[hybrid DFT (HSE06)] AlO6Sc2Y (space group R3) (remark: doubtful: it includes the strain energy of another functional's geometry): formation energy referenced to the R-3 phases of YSc3O6 and YAl3O6 = 13.28 meV/atom